r2SCAN run on MnNi2 (001) in No. 141, t_film = 10.8 Å (remark: doubtful: it includes the strain energy of another functional's geometry) finished: surface energy = 2.09 J/m²
SOGGA run on Y2ScCu3 (101) in No. 123, t_film = 9.6 Å (remark: doubtful: it includes the strain energy of another functional's geometry) finished: surface energy = 1.63 J/m²